Calculated properties

We ran DD-PBE0 on HSE06 geometries on the Cu–vacancy complex (CuZn–VZn) in zinc monoxide (charge 0, spin 3/2, about C1 symmetry, nucleus: Zn with 4 O at 1.94 to 2.01 Å, 3.18 Å from the atom with the most spin) (remark: sensitive to the k-mesh) and found that its quadrupole coupling eQVzz/h of ⁶⁷Zn is 16.3 MHz and its net spin on the atom (in its Voronoi cell) is 0.010 electrons.